1. CaIn$_{2}$Bi [P4/mmm, #123], (111) surface plane: DFT (r2SCAN) adsorption energy of whole H2O in r2SCAN -0.77 eV
2. Pd$_{13}$Te$_{2}$ [P-1, #2], (010) surface plane: DFT (r2SCAN) adsorption energy of whole H2O in r2SCAN -0.49 eV
3. Fe$_{2}$Ni$_{5}$Ga [P4/mmm, #123], (001) surface plane: DFT (r2SCAN) adsorption energy of whole H2O in r2SCAN -0.43 eV
4. Ta$_{6}$Nb$_{5}$ [C2/m, #12], (51-1) surface plane: DFT (r2SCAN) adsorption energy of whole H2O in r2SCAN -0.72 eV
5. MnZn$_{15}$ [P-6m2, #187], (10-10) surface plane: DFT (r2SCAN) adsorption energy of whole H2O in r2SCAN -0.18 eV
6. ZnSiSb2 [I-42d], (110) surface: DFT (r2SCAN) adsorption energy of whole H2O in r2SCAN -0.68 eV
7. PdZnIn [Pnma, #62], (101) surface plane: DFT (r2SCAN) adsorption energy of whole H2O in r2SCAN -0.45 eV
8. NiAs-type CuSn, (11-22) surface plane: DFT (r2SCAN) adsorption energy of whole H2O in r2SCAN -0.35 eV
9. NbRuB [Pmma], (201) surface: DFT (r2SCAN) adsorption energy of whole H2O in r2SCAN -1.03 eV
10. Nb2C [P-3m1], (0001) surface: DFT (r2SCAN) adsorption energy of whole H2O in r2SCAN -0.74 eV
11. La$_{4}$Co$_{2}$Sn$_{5}$ [Amm2, #38], (001) surface plane: DFT (r2SCAN) adsorption energy of whole H2O in r2SCAN -0.69 eV
12. Nb2S [C2/m], (001) surface: DFT (r2SCAN) adsorption energy of whole H2O in r2SCAN -0.70 eV
13. L12 Ni$_{3}$Sn, (111) surface plane: DFT (r2SCAN) adsorption energy of whole H2O in r2SCAN -0.28 eV
14. CrAs [P63/mmc], (10-10) surface: DFT (r2SCAN) adsorption energy of whole H2O in r2SCAN -1.21 eV
15. Li$_{3}$Cu$_{13}$ [Amm2, #38], (111) surface plane: DFT (r2SCAN) adsorption energy of whole H2O in r2SCAN -0.86 eV
16. TiIrO$_{4}$ [Cmmm, #65], (010) surface plane: DFT (r2SCAN) adsorption energy of whole H2O in r2SCAN -1.09 eV
17. CoIr [P-6m2, #187], (0001) surface plane: DFT (r2SCAN) adsorption energy of whole H2O in r2SCAN -0.44 eV
18. HfPd5 [Cmmm], (010) surface: DFT (r2SCAN) adsorption energy of whole H2O in r2SCAN -0.34 eV
19. LiZn12 [I4/mmm], (101) surface: DFT (r2SCAN) adsorption energy of whole H2O in r2SCAN -0.75 eV
20. Ni4Ge3Si [P21/m], (001) surface: DFT (r2SCAN) adsorption energy of whole H2O in r2SCAN -0.52 eV
21. Cu$_{4}$Ag [I4/m, #87], (121) surface plane: DFT (r2SCAN) adsorption energy of whole H2O in r2SCAN -0.31 eV
22. Nb$_{3}$B$_{3}$C [Cmcm, #63], (010) surface plane: DFT (r2SCAN) adsorption energy of whole H2O in r2SCAN -0.85 eV
23. Cu2CdGeTe4 [I-42m], (102) surface: DFT (r2SCAN) adsorption energy of whole H2O in r2SCAN -0.61 eV
24. Fe3Ir8 [C2/m], (113) surface: DFT (r2SCAN) adsorption energy of whole H2O in r2SCAN -0.55 eV